Fe2ZnAl (I-4m2), (100) surface, 3.6 Å film by GGA-PBEsol → net spin moment 0.74 μ_B/atom
ReCr2O6 (#136), (101) facet, film 8.0 angstroms in thickness by HISS → net spin moment 0.78 μ_B/atom
MnFe3CoNi (#99), (110) facet, film 5.2 angstroms in thickness by GGA-PBEsol (remark: doubtful: the run may have ended in a false, metastable or unconverged electronic or spin state) → net spin moment 1.93 μ_B/atom
Mn2AlO6 (#162), (10-10) facet, film 4.1 angstroms in thickness by r²SCAN → net spin moment 0.56 μ_B/atom
BaTaRhO6 (P312) by r²SCAN → net spin moment 0.22 μ_B/atom
BaMgRu2O8 (#82) by LAK → net spin moment 0.17 μ_B/atom
Sc3FeC4 (#71) by HISS → net spin moment 0.26 μ_B/atom
Cs2IrClBr5 (#107), (100) facet, film 14.7 angstroms in thickness by GGA-PBEsol → net spin moment 0.11 μ_B/atom